Computed values

- heavily tin-doped BP (F-43m, 2.7×10²¹ dopant atoms/cm³ on 6.25% of the boron sites), periodically doped with neutral impurities, r2SCAN cell parameters from before doping, excluding SOC: HSE06 on r2SCAN geometries (remark: this method missed its lab check) calculated E_g(charged) − E_g(neutral) for the undoped host with as many extra electrons in jellium -0.070 eV, electron effective mass from the plasma frequency (undoped host in jellium, same n) 0.426 m0, Drude plasma frequency of the pristine host with the same electron concentration and a uniform compensating background 2.95 eV
- C-type yttrium(III) oxide, substitutional Hf on the Y site adjacent to a H interstitial defect, charge -1, spin 1/2, on the Y site with 6 O at a mean 2.28 Å, about C1 symmetry, nucleus: Y with 6 O at 2.25 to 2.38 Å, 3.8 Å from the atom with the most spin: PBEsol on HSE06 geometries (remark: hardly checked against measurements for such a metal; the orbital term is left out, and may be large; the isotropic part lacks core polarization) isotropic HFCC of ⁸⁹Y -32.7 MHz, anisotropic ⁸⁹Y hyperfine parameter b (A∥ = a + 2b) -3.00 MHz
- zincblende cadmium(II) telluride [F4̄3m, cubic], B interstitial defect, at the lowest point of the migration energy curve: DD-r2SCAN (remark: not checked against measurements) trace of the relaxation volume tensor for q = +3, E_F at the VBM 62.2 Å3, relaxation volume of the defect with charge +3, electron chemical potential at the CBM 102.4 Å3
- tantalum disilicide [P6₂22, hexagonal], isolated [101̄0] wire in vacuum, 0.82 nm in diameter,, periodic Ta₁₀Si₂₀ cell of 30 atoms, current parallel to the wire, at 300 K: PBEsol on rescaled r2SCAN geometries (remark: not checked against measurements) ballistic conductance 2.86 G₀, ballistic electrical conductance divided by cross-section area 0.426 ×10¹⁵ S/m², per-area ballistic conductance ratio (G/A)/(G/A)_bulk 1.19, conductivity ratio σ/σ_bulk assuming equal, constant relaxation times 0.922
- Sc,Cl-codoped polar orthorhombic ZrO₂ (Pca2₁) with Sc on 3.12% of cation sites and Cl on 1.56% of anion sites, zero external stress, one special quasi-random Zr₃₁ScO₆₃Cl cell, domain-wall-free switching with interchange of the spacer and polar layers: HSE06 on r2SCAN+rVV10 geometries (remark: not checked against measurements; the band's highest image may be no saddle; may be too low, as this method's own top may lie elsewhere; another path to the same state is lower) transition-state energy for polarization switching, relative to the initial polar state 35.6 meV per formula unit
- polar orthorhombic hafnium dioxide [Pca2₁, orthorhombic], interstitial Cr diffusion, path: the lowest for long-range travel along one line, charge 0: r²SCAN (remark: a change of spin could lower the barrier; the supercell may bias an open shell's anisotropy; not checked against measurements) slope of migration energy vs. tensile biaxial strain in the (001) plane -175 meV/%, change in migration barrier per unit tensile strain, uniaxial stress along [100] -98 meV/%
- monoclinic gallia, substitutional Li on the Ga site adjacent to a Li interstitial defect, charge 0, spin 1/2, on the Ga site with 4 O at a mean 1.84 Å, about C1 symmetry, nucleus: O with 2 Ga at 1.88 to 2.00 Å and 1 Li at 1.90 Å, with the most spin: PBEsol on HSE06 geometries (remark: a lower, rearranged state exists) ¹⁷O hyperfine coupling (A_xx + A_yy + A_zz)/3 -34.2 MHz, axial component of the ¹⁷O hyperfine tensor, (A∥ − A_iso)/2 -87.0 MHz, nuclear quadrupole coupling constant of ¹⁷O -7.18 MHz, ∫(ρ↑ − ρ↓) dV over the atom's Voronoi cell 0.572 electrons
- alpha-cristobalite SiO₂ (101) surface bearing 4.9 F per square nanometre, ligand transfer F* + GaCl3 → Cl* + GaFCl2, which hands Cl to a top Si atom (originally bonded to 3 O and 1 F), 1.63 nm² surface cell: ωB97M-V//r2SCAN+rVV10 (remark: r2SCAN+rVV10 missed its lab check on barriers; a higher saddle may lie on the way) energy barrier from the adsorbed state 1.27 eV, energy of the transition state relative to the isolated reactants 0.74 eV, E_TS − E_products(ads) 0.51 eV, E_a,overall (largest rise from any state to a later one, incl. desorption) 1.39 eV
- w-aluminium nitride, substitutional Be on the Al site adjacent to the N vacancy, Cs geometry, charge q = +1: RPBE at r2SCAN's lattice mean Be–N distance (defect Be to 3 N neighbours) 1.700 Å
- GaAs (F-43m) with Al on 1.56% of the Ga sites (3.4×10²⁰ cm⁻³), periodic array of neutral dopants, at the undoped r2SCAN lattice, no spin-orbit coupling: LAK on r2SCAN geometries (remark: the same calculation in HSE06 missed its lab check) calculated dopant-induced band-gap change ΔE_g between host-derived band edges 0.021 eV
- amorphous In-Ga-Zn oxide (In:Ga:Zn = 5:1:6), In atom (bonded to 5 O and 1 H; to 5 O without the defect; 1.87 Å from the defect) at interstitial H (charge -1; as H on metal; nearest metals Zn at 1.7 Å, In at 1.9 Å, Zn at 2.2 Å, Zn at 3.3 Å and Zn at 3.3 Å): HSE06 on r2SCAN geometries (remark: such values missed their lab check, which had only other elements; a learned potential made the glass; usually not the lowest form at this charge) ¹¹⁵In nuclear quadrupole coupling constant (C_Q) 278 MHz
- O-site F in amorphous In-Zn mixed oxide ([In]:[Zn] = 1:2), for E_F at the conduction band minimum and ½F₂ and ½O₂ reservoirs, at the oxygen site formerly bound to zinc at 1.96 and 2.03 Å and indium at 2.06 and 2.46 Å: HISS (remark: a learned potential made the glass; not checked against measurements; one site in one model) charged-state formation energy (q = +1) -1.63 eV
- initially unpassivated rhodium (100) surface with bromine adsorbed to an areal density of 3.5 atoms/nm², reaction 1/2 Br2(g) → Br(surface), 1.15 nm² surface cell: rev-vdW-DF2//r2SCAN+rVV10 (remark: r2SCAN+rVV10 missed its lab check) average reaction energy from zero to this coverage -2.42 eV, average reaction energy from 0.9 per nm² to this coverage -2.40 eV
- O-deficient site (V_O) with added H close to the a-HfO₂/a-SiO₂ interface, distance from interface 1 into the amorphous HfO₂: 5.5 Å: HSE06 (remark: one site in one model; a lower structure may be missing; the passivant doesn't stay bonded at the defect; not checked against measurements) reaction energy of passivation with H₂ as the atomic reservoir, E_F at midgap of amorphous HfO₂ (negative if exothermic) -0.80 eV
- amorphous Ta60Al15N25, melt-quenched: r2SCAN on PBEsol geometries (remark: a learned potential made the glass) approximate Ta contribution to the projected density of states at the Fermi level 93 %, approximate Al contribution to the projected density of states at the Fermi level 2 %, approximate N contribution to the projected density of states at the Fermi level 5 %
- hexagonal La2O3 [P-3m1], Si on La's site next to Y on La's site, charge 0, spin 1/2, about Cs symmetry, nucleus: Y with 7 O at 2.19 to 2.96 Å and 1 Si at 3.19 Å, part of the defect and with the most spin: r2SCAN on HSE06 geometries (remark: this charge is never the stable one) ∫(ρ↑ − ρ↓) dV over the atom's Voronoi cell 0.120 electrons
- InGaZnO₄ (amorphous, quench rate = 3 K/ps), Zn atom (bonded to 5 O at 1.91 to 2.43 Å), undefected host, quenched structure no. 6: LAK on r2SCAN geometries (remark: such values missed their lab check; a learned potential made the glass) ⁶⁷Zn quadrupole coupling constant (C_Q) -33.4 MHz
- protolysis reaction NH₃ + Si(CH₃)₂(N(CH₃)₂)(NH₂) → CH₄ + Si(CH₃)(N(CH₃)₂)(NH₂)₂ in the gas phase: r2SCAN-D4//ωB97X-D3(BJ) heat of reaction ΔH at 298 K -70.4 kJ/mol
- bare α-Fe2O3(01-12), reaction Fe(hfac)* + Hhfac(g) → Fe(hfac)2* + H* (on O) at a top Fe atom (originally bonded to 5 O), 1.35 nm² cell: RPBE//r2SCAN+rVV10 (remark: not checked against measurements; a state may be metastable; crowded by its periodic images) ligand-uptake reaction energy 0.73 eV
- reaction Ru(C6H6)(chd)* → Ru(cyclo[CH2CHCHCHCHCH])(C6H6)* + H* on Al-terminated RuAl(100) precovered with 16.1 H per nm², 1.61 nm² cell, chd: 1,3-cyclohexadiene: optB88-vdW//rev-vdW-DF2 (remark: the same calculation in rev-vdW-DF2 missed its lab check on clean surfaces' barriers; DFT didn't follow the whole path) activation energy (E_a) relative to the adsorbed reactant state 1.82 eV
- gas-phase reaction Ta(CH₃)₃Cl₂ + CH₃CH₂OH → Ta(CH₃CH₂O)(CH₃)₂Cl₂ + CH₄: PBE0-D3(BJ)//ωB97X-D3(BJ) (remark: the same calculation in ωB97M-V missed its lab check on transition metals' reaction enthalpies) heat of reaction ΔH at 298 K -173.6 kJ/mol
- amorphous In-Ga-O with In:Ga = 2:1, Ga atom (bonded to 4 O; 3.00 Å from the defect) at an O vacancy (charge 0; the missing O was bonded to 1 In and 2 Ga; nearest metals In at 1.8 Å, Ga at 1.8 Å, Ga at 2.7 Å, Ga at 3.0 Å and In at 3.6 Å): LAK on r2SCAN geometries (remark: such values missed their lab check; a learned potential made the glass; the structure isn't a minimum in HSE06; it may ionize in a larger cell) gallium-71 quadrupolar coupling C_Q 24.8 MHz
- hydrolytic Si–N scission by the acid H₃O⁺(aq) in a Si(OH)₃-NHSiH₃ cluster representing silicon nitride, 1 explicit waters beyond the reactants, c(etchant) = 1 mol/L, associative: r2SCAN-D4/SMD//B3LYP-D4 (remark: this method missed its lab check; with so few waters the separated reactants lie too high, so the etchant seems too reactive) free energy of the pre-reaction complex with respect to the isolated reactants at 25 °C 9.4 kJ/mol, relative Gibbs energy of TS1 (Si-O formation, 25 °C, separated reactants taken as zero) 21.5 kJ/mol, G(adduct intermediate) − G(separated reactants) at 25 °C 14.2 kJ/mol, ΔG(TS2, Si–N cleavage + H transfer) vs. separated reactants at 25 °C 21.1 kJ/mol, Gibbs free energy of the product complex relative to the separated reactants at 25 °C -48.5 kJ/mol
- LuAlSi [Cmcm, orthorhombic], orientation-averaged, single crystal, diffuse surface scattering (p = 0): PBEsol + a Boltzmann size-effect model (remark: not checked against measurements; its bulk resistivity comes from a calculation that missed its lab check) thin-film resistivity at 295 K and 5 nm thickness 37.9 μΩ cm, thin-film resistivity at 295 K and 10 nm thickness 28.0 μΩ cm, thin-film resistivity at 295 K and 20 nm thickness 22.6 μΩ cm, thin-film resistivity at 295 K and 50 nm thickness 19.3 μΩ cm